Simulation summary

| formula | symmetry | system | method | remark | result |
|---|---|---|---|---|---|
| Al3BN4 | Cm | (010) surface | DFT (r2SCAN) | - | ionization potential (IP) 5.46 eV |
| Hf2Zr2O | P-3 | - | DFT (r2SCAN) | - | D<sub>calc</sub> 9.89 g/cc; energy above the convex hull of competing phases 0 meV per atom; cohesive energy E<sub>c</sub> 6.60 eV/atom; electronic density of states at the Fermi level N(E<sub>F</sub>) 0.35 per eV per atom |
| triclinic InSbO<sub>4</sub>·H<sub>2</sub>O | P-1 | - | DFT (r2SCAN) | - | enthalpy of formation -1.33 eV/atom |
| SrAg3F6 | Cmmm | - | HSEsol | the magnetic order is undecided | largest atom-resolved magnetic moment 0.57 μB; μ<sub>0M</sub> 0.00 T; min(E<sub>non</sub>-FM) − E<sub>FM</sub> 0.0 meV per magnetic atom |